the gas-phase reaction ZrF4(OH2) → ZrF4 + H2O by CCSD(T)//PBE0-D3(BJ) (remark: not checked against measurements) -> bond dissociation enthalpy at 298 K 69.8 kJ/mol
the gas-phase reaction CoCp(chd) → Co(chd) + Cp, chd: 1,3-cyclohexadiene by r²SCAN-D4//PBE0-D3(BJ) (remark: not checked against measurements; a ground state's spin is unsure) -> bond dissociation enthalpy at 298 K 441.9 kJ/mol
gas-phase reaction InF3(OH2) → InF3 + H2O by ωB97M-V//PBE0-D3(BJ) (remark: this method missed its lab check) -> bond dissociation enthalpy at 298 K 95.7 kJ/mol, Gibbs energy of reaction at 298 K and 1 bar 60 kJ/mol, Gibbs energy of reaction at 500 K and 1 bar 34 kJ/mol, Gibbs energy of reaction at 700 K and 1 bar 10 kJ/mol
the gas-phase reaction Pb(OH) → Pb + OH by ωB97M-V//PBE0-D3(BJ) (remark: not checked against measurements; spin-orbit coupling is treated only roughly) -> bond dissociation enthalpy at 298 K 266.7 kJ/mol, Gibbs energy of reaction at 298 K and 1 bar 240 kJ/mol, Gibbs energy of reaction at 500 K and 1 bar 221 kJ/mol, Gibbs energy of reaction at 700 K and 1 bar 202 kJ/mol
gas-phase reaction ZnI → Zn + I by ωB97M(2)//PBE0-D3(BJ) -> bond dissociation enthalpy at 298 K 105.9 kJ/mol
the gas-phase reaction Ca(C5Me5)2 → Ca(C5Me5) + C5Me5 by r²SCAN-D4//PBE0-D3(BJ) (remark: not checked against measurements) -> bond dissociation enthalpy at 298 K 324.5 kJ/mol
gas-phase reaction ZnH(OH) → ZnH + OH by ωB97M(2)//PBE0-D3(BJ) (remark: not checked against measurements) -> bond dissociation enthalpy at 298 K 434.3 kJ/mol
gas-phase reaction SiMe3(OtBu) → SiMe2(OtBu) + Me by r²SCAN-D4//PBE0-D3(BJ) -> bond dissociation enthalpy at 298 K 356.5 kJ/mol